First-principles data

crystal, symmetry, case, theory, result
Na2O, Fm-3m, electrons as charge carriers, r²SCAN+SOC, S at carrier concentration 1e+18 cm⁻³ and T = 600 K -455 μV K⁻¹; S at carrier concentration 1e+19 cm⁻³ and T = 600 K -262 μV K⁻¹; S at carrier concentration 1e+20 cm⁻³ and T = 600 K -99 μV K⁻¹
MoSc2Ba3O9, P-3m1, electrons as charge carriers, r²SCAN+SOC, S at carrier concentration 1e+18 cm⁻³ and T = 600 K -761 μV K⁻¹; S at carrier concentration 1e+19 cm⁻³ and T = 600 K -562 μV K⁻¹; S at carrier concentration 1e+20 cm⁻³ and T = 600 K -364 μV K⁻¹; S at carrier concentration 1e+21 cm⁻³ and T = 600 K -168 μV K⁻¹
potassium dawsonite (KAl(CO3)(OH)2), -, electrons as charge carriers, HSE06+SOC, S at carrier concentration 1e+18 cm⁻³ and T = 600 K -521 μV K⁻¹; S at carrier concentration 1e+19 cm⁻³ and T = 600 K -325 μV K⁻¹; S at carrier concentration 1e+20 cm⁻³ and T = 600 K -149 μV K⁻¹; S at carrier concentration 1e+21 cm⁻³ and T = 600 K -59 μV K⁻¹
GaMgLa, P-62m, hole transport, HSE06+SOC, S at carrier concentration 1e+18 cm⁻³ and T = 600 K -8 μV K⁻¹; S at carrier concentration 1e+19 cm⁻³ and T = 600 K -6 μV K⁻¹; S at carrier concentration 1e+20 cm⁻³ and T = 600 K 11 μV K⁻¹; S at carrier concentration 1e+21 cm⁻³ and T = 600 K 66 μV K⁻¹